Calculated properties

VGaO₃ [No. 148] by DFT-PBEsol -> magnetization M 0.40 μB/atom
CoGa2S4 [I-4] by HISS -> magnetization M 0.43 μB/atom